Computed values

Within transition-state theory on ωB97M-V//PBE0-D3(BJ), the gas-phase reaction WO2Br2 + NH3 → WO2Br(NH2) + HBr (remark: not checked against measurements; the barrier from the reactants' complex may be much higher) is found to have a log10 of the reaction frequency per molecule (s⁻¹) in 100 Pa of co-reactant at 200 °C of -4.9, a log10 of the reaction frequency per molecule (s⁻¹) in 100 Pa of co-reactant at 300 °C of -3.5 and a log10 of the reaction frequency per molecule (s⁻¹) in 100 Pa of co-reactant at 400 °C of -2.6.
Within transition-state theory on r2SCAN-D4//PBE0-D3(BJ), the gas-phase reaction SiMe3(NC4H8) + NH3 → SiMe3(NH2) + pyrrolidine (NC4H8: pyrrolidino) (remark: not checked against measurements; the barrier from the reactants' complex may be much higher) is found to have a log10 of the reaction frequency per molecule (s⁻¹) in 100 Pa of co-reactant at 200 °C of -12.0, a log10 of the reaction frequency per molecule (s⁻¹) in 100 Pa of co-reactant at 300 °C of -9.5 and a log10 of the reaction frequency per molecule (s⁻¹) in 100 Pa of co-reactant at 400 °C of -7.8.
Within transition-state theory on r2SCAN-D4//PBE0-D3(BJ), the gas-phase reaction MoCpEt(CO)3 + SiH4 → MoCpH(CO)3 + SiH3Et (remark: not checked against measurements; oxidative addition wasn't searched) is found to have a log10 of the reaction frequency per molecule (s⁻¹) in 100 Pa of co-reactant at 200 °C of -26.0, a log10 of the reaction frequency per molecule (s⁻¹) in 100 Pa of co-reactant at 300 °C of -21.0 and a log10 of the reaction frequency per molecule (s⁻¹) in 100 Pa of co-reactant at 400 °C of -17.4.
the gas-phase reaction POCl3 + NH3 → POCl2(NH2) + HCl was studied in transition-state theory on CCSD(T)//PBE0-D3(BJ) (remark: not checked against measurements; the barrier from the reactants' complex may be much higher), where its log10 of the reaction frequency per molecule (s⁻¹) in 100 Pa of co-reactant at 200 °C equals -9.3, its log10 of the reaction frequency per molecule (s⁻¹) in 100 Pa of co-reactant at 300 °C equals -7.2 and its log10 of the reaction frequency per molecule (s⁻¹) in 100 Pa of co-reactant at 400 °C equals -5.7.
Within transition-state theory on ωB97M-V//PBE0-D3(BJ), the gas-phase reaction Ti(NEt2)4 + H2O → Ti(NEt2)3(OH) + HNEt2 (remark: not checked against measurements; the barrier from the reactants' complex may be much higher) is found to have a log10 of the reaction frequency per molecule (s⁻¹) in 100 Pa of co-reactant at 200 °C of 0.0, a log10 of the reaction frequency per molecule (s⁻¹) in 100 Pa of co-reactant at 300 °C of 0.2 and a log10 of the reaction frequency per molecule (s⁻¹) in 100 Pa of co-reactant at 400 °C of 0.4.
Within transition-state theory on CCSD(T)//PBE0-D3(BJ), the gas-phase reaction Rh(allyl)(chd) + H2 → RhH(chd) + propene (chd: 1,3-cyclohexadiene) (remark: not checked against measurements; a lower saddle may have been missed; oxidative addition wasn't searched) is found to have a log10 of the reaction frequency per molecule (s⁻¹) in 100 Pa of co-reactant at 200 °C of -15.4, a log10 of the reaction frequency per molecule (s⁻¹) in 100 Pa of co-reactant at 300 °C of -12.0 and a log10 of the reaction frequency per molecule (s⁻¹) in 100 Pa of co-reactant at 400 °C of -9.6.
the gas-phase reaction RuF5 + H2 → RuHF4 + HF was studied in transition-state theory on PBE0-D3(BJ) (remark: not checked against measurements; oxidative addition wasn't searched), where its log10 of the reaction frequency per molecule (s⁻¹) in 100 Pa of co-reactant at 200 °C equals -0.3, its log10 of the reaction frequency per molecule (s⁻¹) in 100 Pa of co-reactant at 300 °C equals 0.4 and its log10 of the reaction frequency per molecule (s⁻¹) in 100 Pa of co-reactant at 400 °C equals 0.9.
the gas-phase reaction GaF3 + H2O → GaF2(OH) + HF was studied in transition-state theory on ωB97M(2)//PBE0-D3(BJ) (remark: not checked against measurements; the saddle lies below the separated products; the reactants first form a complex; the barrier from the reactants' complex may be much higher), where its log10 of the reaction frequency per molecule (s⁻¹) in 100 Pa of co-reactant at 200 °C equals 5.8, its log10 of the reaction frequency per molecule (s⁻¹) in 100 Pa of co-reactant at 300 °C equals 5.7 and its log10 of the reaction frequency per molecule (s⁻¹) in 100 Pa of co-reactant at 400 °C equals 5.3.
Within transition-state theory on CCSD(T)//ωB97M-V, the gas-phase reaction MoOBr4 + NH3 → MoOBr3(NH2) + HBr (remark: not checked against measurements; the barrier from the reactants' complex may be much higher) is found to have a log10 of the reaction frequency per molecule (s⁻¹) in 100 Pa of co-reactant at 200 °C of -3.2, a log10 of the reaction frequency per molecule (s⁻¹) in 100 Pa of co-reactant at 300 °C of -2.2 and a log10 of the reaction frequency per molecule (s⁻¹) in 100 Pa of co-reactant at 400 °C of -1.6.
the gas-phase reaction Bi(NEt2)3 + H2O → Bi(NEt2)2(OH) + HNEt2 was studied in transition-state theory on ωB97M-V//PBE0-D3(BJ) (remark: not checked against measurements; the reactants first form a complex; the barrier from the reactants' complex may be much higher), where its log10 of the reaction frequency per molecule (s⁻¹) in 100 Pa of co-reactant at 200 °C equals 2.0, its log10 of the reaction frequency per molecule (s⁻¹) in 100 Pa of co-reactant at 300 °C equals 2.0 and its log10 of the reaction frequency per molecule (s⁻¹) in 100 Pa of co-reactant at 400 °C equals 2.0.
Within transition-state theory on ωB97M(2)//PBE0-D3(BJ), the gas-phase reaction NiI2 + H2 → NiHI + HI (remark: not checked against measurements; the saddle lies below the separated products; oxidative addition wasn't searched) is found to have a log10 of the reaction frequency per molecule (s⁻¹) in 100 Pa of co-reactant at 200 °C of -9.2, a log10 of the reaction frequency per molecule (s⁻¹) in 100 Pa of co-reactant at 300 °C of -6.0 and a log10 of the reaction frequency per molecule (s⁻¹) in 100 Pa of co-reactant at 400 °C of -4.1.
Within transition-state theory on ωB97M(2)//PBE0-D3(BJ), the gas-phase reaction PtMe2(cod) + H2O → PtMe(OH)(cod) + CH4 (cod: 1,5-cyclooctadiene) (remark: not checked against measurements; the barrier from the reactants' complex may be much higher) is found to have a log10 of the reaction frequency per molecule (s⁻¹) in 100 Pa of co-reactant at 200 °C of -12.4, a log10 of the reaction frequency per molecule (s⁻¹) in 100 Pa of co-reactant at 300 °C of -9.8 and a log10 of the reaction frequency per molecule (s⁻¹) in 100 Pa of co-reactant at 400 °C of -8.0.
Within transition-state theory on r2SCAN-D4//PBE0-D3(BJ), the gas-phase reaction La(OEt)3 + H2O → La(OH)(OEt)2 + EtOH (remark: not checked against measurements; the saddle lies below the separated products; the reactants first form a complex; the barrier from the reactants' complex may be much higher) is found to have a log10 of the reaction frequency per molecule (s⁻¹) in 100 Pa of co-reactant at 400 °C of 6.9.
Within transition-state theory on r2SCAN-D4//PBE0-D3(BJ), the gas-phase reaction BiEt3 + H2O → BiEt2(OH) + C2H6 (remark: not checked against measurements; the barrier from the reactants' complex may be much higher) is found to have a log10 of the reaction frequency per molecule (s⁻¹) in 100 Pa of co-reactant at 200 °C of -12.3, a log10 of the reaction frequency per molecule (s⁻¹) in 100 Pa of co-reactant at 300 °C of -9.6 and a log10 of the reaction frequency per molecule (s⁻¹) in 100 Pa of co-reactant at 400 °C of -7.7.
the gas-phase reaction Si(NMe2)4 + NH3 → Si(NH2)(NMe2)3 + HNMe2 was studied in transition-state theory on PBE0-D3(BJ) (remark: not checked against measurements; the barrier from the reactants' complex may be much higher), where its log10 of the reaction frequency per molecule (s⁻¹) in 100 Pa of co-reactant at 200 °C equals -14.2, its log10 of the reaction frequency per molecule (s⁻¹) in 100 Pa of co-reactant at 300 °C equals -11.3 and its log10 of the reaction frequency per molecule (s⁻¹) in 100 Pa of co-reactant at 400 °C equals -9.3.
Within transition-state theory on ωB97M(2)//PBE0-D3(BJ), the gas-phase reaction Ir(C5Me5)(cod) + NH3 → Ir(NH2)(cod) + C5Me5H (cod: 1,5-cyclooctadiene) (remark: not checked against measurements; the saddle lies below the separated products; the functionals disagree widely; a species has a lower, rearranged form; the barrier from the reactants' complex may be much higher) is found to have a log10 of the reaction frequency per molecule (s⁻¹) in 100 Pa of co-reactant at 200 °C of -20.5, a log10 of the reaction frequency per molecule (s⁻¹) in 100 Pa of co-reactant at 300 °C of -16.4 and a log10 of the reaction frequency per molecule (s⁻¹) in 100 Pa of co-reactant at 400 °C of -13.8.
Within transition-state theory on r2SCAN-D4//PBE0-D3(BJ), the gas-phase reaction Mn(iPr-amd)2 + NH3 → Mn(NH2)(iPr-amd) + HiPr-amd (iPr-amd: N,N'-diisopropylacetamidinato) (remark: not checked against measurements; the saddle lies below the separated products; the reactants first form a complex; the barrier from the reactants' complex may be much higher) is found to have a log10 of the reaction frequency per molecule (s⁻¹) in 100 Pa of co-reactant at 200 °C of -0.2, a log10 of the reaction frequency per molecule (s⁻¹) in 100 Pa of co-reactant at 300 °C of 1.6 and a log10 of the reaction frequency per molecule (s⁻¹) in 100 Pa of co-reactant at 400 °C of 2.9.
Within transition-state theory on ωB97M(2)//PBE0-D3(BJ), the gas-phase reaction IrCl(CO)2 + H2 → IrH(CO)2 + HCl (remark: not checked against measurements; the saddle lies below the separated products; oxidative addition wasn't searched) is found to have a log10 of the reaction frequency per molecule (s⁻¹) in 100 Pa of co-reactant at 200 °C of -3.6, a log10 of the reaction frequency per molecule (s⁻¹) in 100 Pa of co-reactant at 300 °C of -1.5 and a log10 of the reaction frequency per molecule (s⁻¹) in 100 Pa of co-reactant at 400 °C of 0.0.
the gas-phase reaction V(NEtMe)4 + H2O → V(NEtMe)3(OH) + HNEtMe was studied in transition-state theory on PBE0-D3(BJ) (remark: not checked against measurements; the barrier from the reactants' complex may be much higher), where its log10 of the reaction frequency per molecule (s⁻¹) in 100 Pa of co-reactant at 200 °C equals -1.0, its log10 of the reaction frequency per molecule (s⁻¹) in 100 Pa of co-reactant at 300 °C equals -0.6 and its log10 of the reaction frequency per molecule (s⁻¹) in 100 Pa of co-reactant at 400 °C equals -0.3.
Within transition-state theory on r2SCAN-D4//PBE0-D3(BJ), the gas-phase reaction RuCpEt(CO)2 + H2 → RuCpH(CO)2 + C2H6 (remark: not checked against measurements; oxidative addition wasn't searched) is found to have a log10 of the reaction frequency per molecule (s⁻¹) in 100 Pa of co-reactant at 200 °C of -15.7, a log10 of the reaction frequency per molecule (s⁻¹) in 100 Pa of co-reactant at 300 °C of -12.2 and a log10 of the reaction frequency per molecule (s⁻¹) in 100 Pa of co-reactant at 400 °C of -9.8.
Within transition-state theory on ωB97M-V//PBE0-D3(BJ), the gas-phase reaction OsCp2 + HF → OsCpF + CpH (remark: not checked against measurements; the saddle lies below the separated products; the barrier from the reactants' complex may be much higher) is found to have a log10 of the reaction frequency per molecule (s⁻¹) in 100 Pa of co-reactant at 200 °C of -18.2, a log10 of the reaction frequency per molecule (s⁻¹) in 100 Pa of co-reactant at 300 °C of -14.3 and a log10 of the reaction frequency per molecule (s⁻¹) in 100 Pa of co-reactant at 400 °C of -11.6.
the gas-phase reaction Ga(OMe)3 + H2S → Ga(OMe)2(SH) + MeOH was studied in transition-state theory on CCSD(T)//PBE0-D3(BJ) (remark: not checked against measurements; the reactants first form a complex; the barrier from the reactants' complex may be much higher), where its log10 of the reaction frequency per molecule (s⁻¹) in 100 Pa of co-reactant at 200 °C equals 3.6, its log10 of the reaction frequency per molecule (s⁻¹) in 100 Pa of co-reactant at 300 °C equals 3.4 and its log10 of the reaction frequency per molecule (s⁻¹) in 100 Pa of co-reactant at 400 °C equals 3.2.
Within transition-state theory on ωB97M-V//PBE0-D3(BJ), the gas-phase reaction VMe4 + H2O → VMe3(OH) + CH4 (remark: not checked against measurements; the barrier from the reactants' complex may be much higher) is found to have a log10 of the reaction frequency per molecule (s⁻¹) in 100 Pa of co-reactant at 200 °C of -1.6, a log10 of the reaction frequency per molecule (s⁻¹) in 100 Pa of co-reactant at 300 °C of -0.9 and a log10 of the reaction frequency per molecule (s⁻¹) in 100 Pa of co-reactant at 400 °C of -0.5.
Within transition-state theory on CCSD(T)//PBE0-D3(BJ), the gas-phase reaction PCl3 + HF → PFCl2 + HCl (remark: not checked against measurements; the barrier from the reactants' complex may be much higher) is found to have a log10 of the reaction frequency per molecule (s⁻¹) in 100 Pa of co-reactant at 200 °C of -13.7, a log10 of the reaction frequency per molecule (s⁻¹) in 100 Pa of co-reactant at 300 °C of -10.7 and a log10 of the reaction frequency per molecule (s⁻¹) in 100 Pa of co-reactant at 400 °C of -8.6.